Calculated properties

Task: estimate the PBEsol result for a rhombohedral Sc2CO(10-10) slab (R-3m) (3.7-Å-thick slab).
Answer: density of states within about 0.2 eV of the Fermi level 0.602 states/eV per atom

Q: What does r2SCAN give for the (110) surface of YAuPb (F-43m) (7.1 Å film)?
A: The density of states within about 0.2 eV of the Fermi level is 0.854 states/eV per atom.

Q: What does PBE give for a trigonal MoGeC2(11-20) slab (P3m1) (4.8-Å-thick slab)?
A: The density of states within about 0.2 eV of the Fermi level is 0.323 states/eV per atom.

Task: estimate the r2SCAN result for tetragonal SrCu2Sb2 (P4/nmm).
Answer: density of states within about 0.2 eV of the Fermi level 0.309 states/eV per atom

Q: What does PBEsol give for the (0001) surface of Au2Ag (P-3m1) (21.1 Å film)?
A: The density of states within about 0.2 eV of the Fermi level is 0.285 states/eV per atom.

Q: What does PBE give for an orthorhombic Ru3Ni(110) slab (Pmmm) (6.5-Å-thick slab)?
A: The density of states within about 0.2 eV of the Fermi level is 1.197 states/eV per atom.

Task: estimate the PBE result for a tetragonal FeCoPd(100) slab (I4mm) (5.8-Å-thick slab).
Answer: density of states within about 0.2 eV of the Fermi level 0.836 states/eV per atom, spin polarisation near the Fermi level -61.91 % and largest spin moment on one atom 2.976 μB

Q: What does PBEsol give for a cubic Ta(001) slab (Pm-3n) (3.3-Å-thick slab)?
A: The density of states within about 0.2 eV of the Fermi level is 1.890 states/eV per atom.